According to r2SCAN+rVV10 + harmonic transition-state theory on rescaled r2SCAN geometries and vibrations, S migration by the interstitial mechanism in Ru (P63/mmc) (in the fastest direction, within the (001) plane) (remark: not checked against measurements; the small cell strains the interstitial, raising its energy; the small cell strains the saddle, raising its energy; most of the impurity would be trapped at vacancies, so a measured diffusivity would be lower) has a common logarithm of the diffusion constant in m² s⁻¹ at 100 °C of -18.6, a common logarithm of the diffusion constant in m² s⁻¹ at 400 °C of -13.1, a common logarithm of the diffusion constant in m² s⁻¹ at 800 °C of -10.5, a diffusion Ea (local Arrhenius slope, 400 °C) of 0.92 eV and a log10 of the diffusion pre-exponential factor D0 (m²/s) at 400 °C of -6.2.